First-principles data

| formula | space group | case | functional | result |
|---|---|---|---|---|
| Ga2AlN2P | P3m1 | - | PET-OMAD-S (machine-learned potential) | GH 63.86 GPa; VRH Young's modulus 165.2 GPa; c11 217.9 GPa; c12 97.34 GPa; c13 69.97 GPa; c33 292.7 GPa |
| MgTlO6I | P312 | - | r2SCAN | formation energy -1.09 eV/atom |
| KRbTiF4Cl2 | Cm | - | r²SCAN+D3(BJ)-ATM | atomic volume 19.8 A^3/atom |
| NbW2C2 | R-3m | - | PET-OMAD-S (machine-learned potential) | incompressibility 294 GPa |
| Ba2AlNbO6 | Fm-3m | - | MS2 | theoretical direct band gap 3.292 eV |
| ScGaAl2N4 | Cmmm | +1% (100) biaxial strain | B3PW91 | theoretical electronic band gap 3.80 eV |
| ScHf2Pt3 | P4/mmm | - | r²SCAN+SOC | formation energy -1.10 eV/atom |
| Sn3Si2Ge | Imm2 | -1% (001) biaxial strain | PBE0-1/3 | theoretical electronic band gap 1.83 eV |
| WPd4 | I4/m | - | rMS-RPBEl | atomic volume 14.7 A^3/atom |
| LaAgMg5 | P4/mmm | - | HSE06 | atomic volume 25.8 A^3/atom |
| KTlPb2Br6 | R3 | - | r2SCAN | electron band mass 0.83 m_e |
| Rb2TeF4Br2 | I4/mmm | - | r2SCAN | a-axis length 7.326 angstrom; lattice parameter c 9.289 angstrom; theoretical density 3.560 g/cm³; average distance from each atom to its closest neighbor 2.387 angstrom; mean nearest-neighbour (NN) distance of rubidium for a coordination number of 4 2.820 angstrom |
| TaCuNi | P6_3/mmc | - | LAK | theoretical electronic band gap 0.00 eV |
| Nb7Pt | I4/mmm | - | HSE06 | density of states N(E) averaged over approximately EF ± 0.2 eV 0.561 states/eV per atom; GH 73.59 GPa; VRH Young's modulus 197.0 GPa; c11 289.4 GPa; c12 178.3 GPa; c13 142.7 GPa |
| Zr5Ru | Cmmm | - | HSE06 | formation energy -0.24 eV/atom |
| CSi5 | Imm2 | - | PBEsol | formation energy 0.12 eV/atom |